Calculated properties

| crystal | case | method | remark | result |
|---|---|---|---|---|
| rearranged form of bare β-Si3N4(0001) | one impact of a neutral 25 eV Ar atom, incident along the normal, aimed at a point 0.1 Å from the highest atom, which is N, on a line that passes 0.10 Å from N at the top and 1.47 Å from Si 0.6 Å below the top, slab at 0 K, depths below the host's highest atom, negative above it | r²SCAN molecular dynamics | one trajectory, not a mean | total kinetic energy of the slab atoms after 1.2 fs 0.00 eV; total kinetic energy of the slab atoms after 7.1 fs 0.00 eV; total kinetic energy of the slab atoms after 13.1 fs 0.09 eV; total kinetic energy of the slab atoms after 19.7 fs 2.29 eV; total kinetic energy of the slab atoms after 23 fs 5.61 eV; total kinetic energy of the slab atoms after 31.3 fs 13.27 eV |
| F-bearing amorphous Al2O3, rearranged | one impact of a neutral 25 eV H atom, perpendicular incidence, target point 0.1 Å from the highest Al, line 0.84 Å from F lying 1.3 Å above the top and 0.10 Å from Al lying at the top, substrate at 0 K, depth zero at the host's highest atom and negative above it | r²SCAN molecular dynamics | one trajectory, not a mean; a learned potential made the glass | total kinetic energy of the slab atoms after 0.1 fs 0.00 eV; total kinetic energy of the slab atoms after 1 fs 0.00 eV; total kinetic energy of the slab atoms after 2 fs 0.00 eV; total kinetic energy of the slab atoms after 2.9 fs 0.00 eV; total kinetic energy of the slab atoms after 3.8 fs 0.02 eV; total kinetic energy of the slab atoms after 4.9 fs 0.21 eV |
| bare p(2×2)-reconstructed Si0.5Ge0.5(100) surface with buckled dimers | one impact of a neutral 5 eV H atom, 0° off-normal, 0 K slab, initial line of flight 0.80 Å from Ge in the top layer and 1.81 Å from Ge at z = 1.5 Å, depth z positive into the slab from the outermost host atom | r²SCAN molecular dynamics | one trajectory, not a mean | total kinetic energy of the slab atoms after 80.1 fs 0.10 eV |
| bare (100)-oriented MgO surface | one impact of a neutral 50 eV Ar atom, 0° (normal) incidence, 0.62 Å from O and 1.48 Å from Mg, both at zero depth, 0 K, depth below the topmost host atom, negative for positions above it | r²SCAN molecular dynamics | one trajectory, not a mean | total kinetic energy of the slab atoms after 24.6 fs 16.58 eV; total kinetic energy of the slab atoms after 33.9 fs 20.18 eV; total kinetic energy of the slab atoms after 88.4 fs 14.80 eV; total kinetic energy of the slab atoms after 148.2 fs 15.03 eV; total kinetic energy of the slab atoms after 192.1 fs 13.89 eV; total kinetic energy of the slab atoms after 264.1 fs 11.54 eV |